CdPd5Se (space group P4/mmm, tetragonal) by DFT (r2SCAN) → average QTAIM charge of Pd -0.09 e, average QTAIM charge of Cd 0.55 e, average QTAIM charge of Se -0.12 e
Pt8Ti (space group I4/mmm, tetragonal) by DFT (r2SCAN) → Ti-3d N(EF) per eV per Ti atom 0.25, Pt-5d N(EF) per eV per Pt atom 0.99
Rh2LaSb (space group Pnma, orthorhombic) by DFT (r2SCAN) → La-5d N(EF) per eV per La atom 0.32, La-4f N(EF) per eV per La atom 0.055, Rh-4d N(EF) per eV per Rh atom 0.50, Sb-5s N(EF) per eV per Sb atom 0.017, Sb-5p N(EF) per eV per Sb atom 0.33
CeCaLi2Br8 (space group P-1, triclinic) by r2SCAN+rVV10 → atomic volume 30.8 Å^3/atom